DFT results

When hydrolysis of the Si–O bond in Si(OH)3-OTi(OH)3 (titanium silicate cluster model) by water in aqueous solution (in neat water with 3 additional explicit waters, associative route) is calculated with LC-ωPBE-D3(BJ)/SMD//B3LYP-D4 (remark: this method missed its lab check; the change with temperature is unreliable; the metal has fewer neighbors than in many solids, so may react far more easily than its film; the metal may hold too few waters; forms with a further bridge, which can be much lower, were left out), the log10(k_Eyring/s⁻¹) per bond at 80 °C in pure water is 1.2 and the log10(k_Eyring/s⁻¹) per bond at 160 °C in pure water is 1.6.
When the gas-phase reaction Cu(mmp) → Cu + mmp (mmp: 1-methoxy-2-methyl-2-propoxo) is calculated with ωB97M(2)//PBE0-D3(BJ) (remark: not checked against measurements), the bond dissociation energy at 298 K (as an enthalpy) is 292.1 kJ/mol.
When Al at the Ir(111)/TiN(111) coincidence interface with Ti-terminated TiN (solute coverage 1 atom per 1.02 nm², 16:13 coincidence cell, 13.9° rotation, TiN strained 0.8% and 0.8%) is calculated with r2SCAN meta-GGA (remark: not checked against measurements; an idealized interface, with no sites tried inside the TiN; the conductor would break within itself first), the solute free-surface segregation energy, TiN fracture surface vs bulk Ir substitutional site (negative if favourable) is 1.69 eV.
When the gas-phase dissociative ionization e⁻ + (SiMe2OMe)2O → CH3OSi(CH3)OSi(CH3)2OCH3⁺ (rearranged) + CH3 + 2 e⁻ (parent molecule: 1,3-dimethoxytetramethyldisiloxane) is calculated with B2GP-PLYP-D3(BJ)//ωB97X-D3(BJ) (remark: not checked against measurements), the thermochemical threshold Eth(0 K) is 8.70 eV.
We ran CCSD(T)//ωB97X-D3(BJ) on the gas-phase dissociation SnMe3Br → SnMe3 + Br (remark: not checked against measurements) and found that its BDE at 0 K is 3.71 eV.
When gaseous Ta(CF3)F4 (name: tetrafluoro(trifluoromethyl)tantalum) is calculated with PBE0-D3(BJ)//ωB97X-D3(BJ) (remark: not checked against measurements), the vertical ionisation energy (VIE) is 11.90 eV, the ionization energy (adiabatic) is 9.68 eV, the vertical electron affinity (VEA) is 0.72 eV, the AEA is 1.77 eV and the vertical detachment energy (VDE) of the anion is 3.08 eV.
We ran r2SCAN+rVV10//rev-vdW-DF2 on adsorbed acacH on Mo(110) (Hacac: acetylacetone (enol)) (remark: the same calculation in rev-vdW-DF2 missed its lab check) and found that its binding energy to the surface (negative if bound) is -2.93 eV and its formation energy E_f with respect to gaseous CH4, H2O and H2 is 3.09 eV.
We ran r2SCAN+rVV10//rev-vdW-DF2 on the formation of surface-bound cyclopentadiene and H* from cyclo[CH2CH2CHCHCH]* on CoSi(100) terminated by both cobalt and silicon (remark: the same calculation in rev-vdW-DF2 missed its lab check; the slab's lower magnetic state isn't used) and found that its intrinsic activation energy of the surface step, from the adsorbed reactant is 0.93 eV.